amorphous HfO₂ surface with an OH density of 6.7 nm⁻², reaction [C3H3N2]H* + HfCl4 → [C3H3N2]HfCl3* + HCl at a full inhibitor layer of imidazole (bound by imidazole + OH* → C3H3N2* + H2O; 3.3 per nm²), supercell area of 1.19 nm²; HSE06-D3(BJ)//r2SCAN+rVV10 (remark: not checked against measurements; an unconfirmed saddle; one patch of a glass that a learned potential made); apparent activation energy relative to the separated reactants -0.07 eV; reaction barrier from the adsorbed state 2.31 eV